DFT results

Calculations on butanal adsorbed on bare Ru(0001) (coverage 0.99 per nm², intact) with vdW-DF2 yield a shortest C(adsorbate)-Ru(surface) bond length of 2.21 Å.